Simulation summary

TiOCl [Pmmn, orthorhombic], two-dimensional (2D) nanosheet, 2 layers by LDA => electronic density of states near the Fermi level (within about 0.2 eV) 0.514 states/eV per atom
TaNbC2 [P-6m2], W substituting for Nb, 1 in 8 by r2SCAN => substitution energy 1.36 eV
Y2LuScO6 [R3], Ca substituting for Y (site 2 of 2), 1 in 8 by PBE => lattice parameter a 5.668 Å, c 14.75 Å, average bond length at the dopant site (6 nearest neighbors) 2.392 Å, change in average atomic volume 0.237 %
ScInN2 [P2/m, monoclinic], v_N⁰ defect (site 4 of 4), 24-atom cell, from the pure elements by PBE (remark: doubtful: it includes the strain energy of another functional's geometry) => defect formation energy 1.63 eV
GeSc2Te3S [Imm2, orthorhombic] by MACE-MPA-0 (machine-learned potential) => volume 27.8 Å³ per atom
Cd4SnSiO8 [C2/m, monoclinic] by SevenNet-0 (machine-learned potential) => volume 13.5 Å³ per atom
rock salt CsCl(001) surface [Fm-3m, cubic], 6.9 Å film by PBEsol (remark: doubtful) => average nearest-neighbor distance 3.371 Å, shortest interatomic distance 3.371 Å
MnFeGe4, (100) film, about 9 Å thick, with Si for the outermost Ge by PBE => average nearest-neighbor distance 2.380 Å, vertical distance between the top and bottom atoms 7.253 Å, substituent–host nearest-neighbor distance in the film 2.277 Å
Zr2CSn MAX phase, Sc_Zr defect, 25% Sc by rSCAN => electronic density of states near the Fermi level (within about 0.4 eV) 0.352 states/eV per atom
Zr2TaC [P63/mmc, hexagonal], Ta_i⁰ defect, 32-atom cell by r2SCAN => maximum atomic displacement in the host lattice 0.921 Å
α-LiH2N [I-4, tetragonal], v_H⁰ defect (site 1 of 2), 32-atom cell by r2SCAN+D3(BJ) => total magnetization of the cell 1 μ_B, largest local magnetic moment (spin contribution) 0.594 μ_B
scheelite-type BaWO4 by WC (remark: doubtful: it includes the strain energy of another functional's geometry) => formation enthalpy -2.67 eV/atom; vs measured: formation enthalpy = -407 kcal/mol (298 K)